Simulation summary

HoSbTe3 (11-20) (space group #160) by r2SCAN+rVV10 => surface energy per unit area 0.64 J/m2
Sn5Ac (1 1 0) (space group #71) by r²SCAN (remark: perhaps lowered by a distortion) => surface energy per unit area 0.55 J/m2